{"formula": "atomic Cl adsorbed on fluorinated monoclinic ZrO2(001), with 7.5 bridging F per nm²", "case": "surface coverage 0.93 /nm²", "xc": "rev-vdW-DF2//r²SCAN+rVV10", "remark": "not checked against measurements", "ΔE_ads (negative means binding) [eV]": -1.09, "adsorption energy E_ads, with ½ E(Cl₂) as the adsorbate reference [eV]": 0.32}
{"formula": "SiHMe3 adsorbed on dried amorphous SiO2, with strained, exposed Si and 1.4 free OH per nm²", "case": "adsorbed as the whole molecule, 0.69 per square nanometre", "xc": "ωB97M-V//r²SCAN+rVV10", "remark": "the same calculation in r2SCAN+rVV10 missed its lab check; one small patch, and a learned potential made the glass; the surface is metastable, as it has a lower form; at best metastable, as a reacted form is lower in r2SCAN+rVV10", "ΔE_ads (negative means binding) [eV]": -0.56}
{"formula": "C2H4 adsorbed on Si(100)-(2×1), with one NH2 and one H on each dimer, and every NH2 on the same side of the row", "case": "coverage 0.85 per nm², intact", "xc": "rev-vdW-DF2//r²SCAN+rVV10", "remark": "not checked against measurements; at best metastable, as a reacted form is lower in r2SCAN+rVV10", "ΔE_ads (negative means binding) [eV]": -0.18}
{"formula": "H₂O/Ru(101̄1)", "xc": "rev-vdW-DF2", "remark": "this method missed its lab check", "binding energy to the surface (negative if bound) [eV]": -0.65}
{"formula": "HN(CH₃)₂ adsorbate on the Si termination of hexagonal MoSi₂(101̄1)", "xc": "r²SCAN+rVV10//rev-vdW-DF2", "remark": "the same calculation in rev-vdW-DF2 missed its lab check", "binding energy to the surface (negative if bound) [eV]": -1.40, "formation energy (gas-phase references: CH₄, NH₃, H₂) [eV]": 0.72}
{"formula": "hexafluorobutadiene adsorbed on bare TiN(100)", "case": "coverage 0.86 per nm², intact", "xc": "rev-vdW-DF2", "remark": "the same calculation in r2SCAN+rVV10 missed its lab check; partly dissociated, with a bond stretched by over 18%; at best metastable, as a reacted form is lower in r2SCAN+rVV10", "ΔE_ads (negative means binding) [eV]": -1.99}
{"formula": "BuSH adsorbed on diamond(100)-(2×1), with one H on each dimer atom", "case": "adsorbed as the whole molecule, 0.99 per square nanometre", "xc": "ωB97M-V//r²SCAN+rVV10", "remark": "not checked against measurements", "ΔE_ads (negative means binding) [eV]": -0.56}
{"formula": "MoO₂Cl₂ on p(2×1)-O/W(110), 0.5 ML O in threefold hollows", "case": "adsorbed as the whole molecule, 0.88 per square nanometre", "xc": "rev-vdW-DF2", "remark": "not checked against measurements; partly dissociated, with a bond stretched by over 18%; at best metastable, as a reacted form is lower in r2SCAN+rVV10", "ΔE_ads (negative means binding) [eV]": -1.98}
{"formula": "BF3 adsorbed on hydroxylated monoclinic HfO2(-111), with 2.3 terminal OH, 2.3 bridging OH and 2.3 H2O per nm²", "case": "coverage 0.76 per nm², intact", "xc": "r²SCAN+rVV10", "remark": "not checked against measurements; a bond of the surface opens", "ΔE_ads (negative means binding) [eV]": -2.00}
{"formula": "adsorbed BH₃ on Mo(110) with preadsorbed F at 10.7 atoms/nm²", "case": "periodic surface cell of 1.12 square nanometres", "xc": "r²SCAN+rVV10//rev-vdW-DF2", "remark": "the same calculation in rev-vdW-DF2 missed its lab check on clean surfaces; the layer rearranges into a higher form than its reference, and a lower one may exist; the layer has a lower arrangement that the search missed", "binding energy to the surface (negative if bound) [eV]": -2.69, "weakening of adsorption relative to the clean surface (positive if weaker) [eV]": 0.49}
{"formula": "WCl5 adsorbed on amorphous InGaZnO4 with 6.9 OH per nm²", "case": "coverage 0.86 per nm², intact", "xc": "RPBE-D3//r²SCAN+rVV10", "remark": "not checked against measurements; one small patch, and a learned potential made the glass; the surface is metastable, as it has a lower form; a bond of the surface opens", "ΔE_ads (negative means binding) [eV]": -2.90}
{"formula": "AlMe3 adsorbed on bare bixbyite Y2O3(111)", "case": "adsorbed as the whole molecule, 0.52 per square nanometre", "xc": "RPA@PBEsol//r²SCAN+rVV10", "remark": "not checked against measurements; counts from the monomer, though the vapour can be largely dimers", "ΔE_ads (negative means binding) [eV]": -2.66}
{"formula": "EtOH adsorbed on Ge(100)-(2×1), with one OH and one H on each dimer, and every OH on the same side of the row", "case": "coverage 0.78 per nm², intact", "xc": "rev-vdW-DF2//r²SCAN+rVV10", "remark": "not checked against measurements", "ΔE_ads (negative means binding) [eV]": -0.78}
{"formula": "trimethylgallium (TMG) on pristine RuAl(110)", "case": "adsorbed as the whole molecule, 1.00 per square nanometre", "xc": "r²SCAN+rVV10", "remark": "this method missed its lab check; at best metastable, as a reacted form is lower in r2SCAN+rVV10", "ΔE_ads (negative means binding) [eV]": -1.80}
{"formula": "SiMe3(OH) adsorbed on bare C54-TiSi2(001)", "case": "adsorbed as the whole molecule, 0.64 per square nanometre", "xc": "r²SCAN+rVV10", "remark": "not checked against measurements; the thin slab distorts; the surface is metastable, as it has a lower form", "ΔE_ads (negative means binding) [eV]": -1.33}
{"formula": "SiO adsorbate on Al₃Ti(110), Al-terminated", "xc": "rev-vdW-DF2", "remark": "this method missed its lab check; some starts fell apart, so it may be short-lived", "binding energy to the surface (negative if bound) [eV]": -2.56, "formation energy (gas-phase references: H₂O, SiH₄, H₂) [eV]": -1.25}
{"formula": "HfCl₄ on θ-TaN(0001) with a full NH layer in place of the next N layer", "case": "adsorbed as the whole molecule, 1.12 per square nanometre", "xc": "vdW-DF2", "remark": "not checked against measurements; an idealized termination", "ΔE_ads (negative means binding) [eV]": -0.42}
{"formula": "SiH₃ adsorbed on monolayer MoS₂ (freestanding)", "case": "adsorbed as the whole molecule, 0.72 per square nanometre", "xc": "rev-vdW-DF2//r²SCAN+rVV10", "remark": "not checked against measurements; the gap nearly closes, so it's sensitive to the cell and method", "ΔE_ads (negative means binding) [eV]": -0.48}
{"formula": "Al(C₂H₅)Cl₂ adsorbate on Al₃Ta(110), Al-terminated", "xc": "RPBE//rev-vdW-DF2", "remark": "the same calculation in rev-vdW-DF2 missed its lab check", "binding energy to the surface (negative if bound) [eV]": -1.08, "formation energy ΔEf with respect to solid aluminum and gaseous CH₄, HCl and H₂ [eV]": -1.57}
{"formula": "Si(OEt)4 adsorbed on hydroxylated hexagonal La2O3(0001), with 10.0 OH per nm²", "case": "adsorbed as the whole molecule, 0.83 per square nanometre", "xc": "RPBE-D3//r²SCAN+rVV10", "remark": "not checked against measurements; one of several forms of this termination; the surface is metastable, as it has a lower form", "ΔE_ads (negative means binding) [eV]": -1.32}
{"formula": "acetylacetone (enol) adsorbed on bare anatase TiO2(101)", "case": "coverage 0.86 per nm², intact", "xc": "rev-vdW-DF2//r²SCAN+rVV10", "ΔE_ads (negative means binding) [eV]": -1.06}
{"formula": "atomic O adsorbed on fluorinated β-Ga2O3(010), with 2.9 terminal F and 8.7 bridging F per nm²", "case": "surface coverage 0.73 /nm²", "xc": "r²SCAN+rVV10", "remark": "not checked against measurements; the surface is metastable, as it has a lower form; a bond of the surface opens", "ΔE_ads (negative means binding) [eV]": -1.53, "adsorption energy E_ads, with ½ E(O₂) as the adsorbate reference [eV]": 1.30}
{"formula": "adsorbed HfBr₄ on a bare β-Mo₂N (001) surface", "case": "adsorbed as the whole molecule, 0.69 per square nanometre", "xc": "vdW-DF2", "remark": "the same calculation in r2SCAN+rVV10 missed its lab check; the surface is metastable, as it has a lower form", "ΔE_ads (negative means binding) [eV]": -2.65}
{"formula": "HCl(ads) on β-Si₃N₄(101̄0), surface termination 4.5 NH₂/nm² + 4.5 NH/nm²", "case": "adsorbed as the whole molecule, 0.76 per square nanometre", "xc": "RPBE-D3//r²SCAN+rVV10", "remark": "not checked against measurements; at best metastable, as a reacted form is lower in r2SCAN+rVV10", "ΔE_ads (negative means binding) [eV]": -0.22}
{"formula": "adsorbed Ir(CH₂CHCH₂)(CO)₃ on Ir(211) with preadsorbed H at 5.5 atoms/nm²", "case": "periodic surface cell of 1.82 square nanometres", "xc": "r²SCAN+rVV10//rev-vdW-DF2", "remark": "the same calculation in rev-vdW-DF2 missed its lab check on clean surfaces; an adsorbed state may be short-lived; only a state on top of the layer, and a chemisorbed one may have been missed; it may split as it lands", "binding energy to the surface (negative if bound) [eV]": -0.69}
{"formula": "HCl adsorbed on fluorinated α-Al2O3(0001), with 5.1 terminal F and 5.1 bridging F per nm²", "case": "coverage 0.73 per nm², intact", "xc": "RPBE-D3//r²SCAN+rVV10", "remark": "not checked against measurements", "ΔE_ads (negative means binding) [eV]": -0.21}
{"formula": "CH₃C(CH₂)CH₃ on the mixed aluminum/nickel-terminated NiAl (110) surface", "xc": "RPBE//rev-vdW-DF2", "remark": "the same calculation in rev-vdW-DF2 missed its lab check", "binding energy to the surface (negative if bound) [eV]": 0.18, "ΔEf [CH₄(g)/H₂(g) reference] [eV]": 3.86}
{"formula": "Ni(acac)2 adsorbed on Ni/Si-terminated NiSi(111) precovered with 2.6 H per nm²", "case": "1.54 nm² cell, acac: acetylacetonate", "xc": "r²SCAN+rVV10//rev-vdW-DF2", "remark": "the same calculation in rev-vdW-DF2 missed its lab check on clean surfaces", "binding energy to the surface (negative if bound) [eV]": -2.53}
{"formula": "HfCl₄ adsorbed on the bare (111) facet of Ag", "case": "adsorbed as the whole molecule, 0.87 per square nanometre", "xc": "rev-vdW-DF2", "remark": "the same calculation in r2SCAN+rVV10 missed its lab check", "ΔE_ads (negative means binding) [eV]": -0.36}
{"formula": "CH₃CHO* on mixed Ru/Si-terminated RuSi(110) (CsCl structure)", "xc": "optB88-vdW//rev-vdW-DF2", "remark": "the same calculation in rev-vdW-DF2 missed its lab check", "binding energy to the surface (negative if bound) [eV]": -0.85, "formation energy (gas-phase references: CH₄, H₂O, H₂) [eV]": 1.63}
{"formula": "SiCl3CH3 adsorbed on Ni-terminated δ-Ni2Si(100) (axes b < a < c)", "xc": "r²SCAN+rVV10//rev-vdW-DF2", "remark": "the same calculation in rev-vdW-DF2 missed its lab check", "binding energy to the surface (negative if bound) [eV]": -1.26, "formation energy w.r.t. CH₄(g) + SiH₄(g) + HCl(g) + H₂(g) [eV]": -3.75}
{"formula": "N,N'-diisopropylacetamidine adsorbed on bare Cu(111)", "case": "adsorbed as the whole molecule, 0.67 per square nanometre", "xc": "rev-vdW-DF2", "remark": "the same calculation in r2SCAN+rVV10 missed its lab check", "ΔE_ads (negative means binding) [eV]": -0.82}